First-principles data

Q: What does PBEsol give for δ′-Ti2N (-1% biaxial strain in the (100) plane)?
A: The density of states within about 0.2 eV of the Fermi energy is 0.426 states/eV per atom, the strain energy per atom is 3.308 meV per atom and the direction-averaged in-plane stress σip (positive for tension) is -4.098 GPa.